crystal	space group	system	theory	remark	result
ScAuGa	P-6m2	Cd substituting for Ga, 1 in 12	HSE06 hybrid DFT	-	density of states within about 0.4 eV of the Fermi level 0.309 states/eV per atom
TiV5Sb2	P-4m2	neutral H interstitial, 32-atom cell	DFT-LDA	-	density of states within about 0.4 eV of the Fermi level 1.072 states/eV per atom
Mo3TaSe7Cl	Cm	two widely spaced dopants	r2SCAN+D3(BJ)	-	density of states within about 0.4 eV of the Fermi level 0.318 states/eV per atom; interaction energy of the pair (negative for attraction) -1.067 eV
Ni2Ir	I4/mmm	point defect Pt(Ir), 20% Pt doping	optB86b-vdW	-	density of states within about 0.4 eV of the Fermi level 1.736 states/eV per atom
V2CGe	R3m	neutral point defect Va(C), 28 atoms/cell	r2SCAN meta-GGA	-	density of states within about 0.4 eV of the Fermi level 0.600 states/eV per atom
AlMo4W2Ti	R-3m	-	HISS	-	density of states within about 0.4 eV of the Fermi level 0.623 states/eV per atom
Fe2Si	P-3m1	-	r2SCAN meta-GGA	doubtful	density of states within about 0.4 eV of the Fermi level 0.418 states/eV per atom; spin polarisation near the Fermi level 34.81 %; largest spin moment on one atom 2.801 μB
W5Ta3C3N5	Pm	neutral point defect Va(N) (site 3 of 5), 32 atoms/cell	HISS	-	density of states within about 0.4 eV of the Fermi level 0.269 states/eV per atom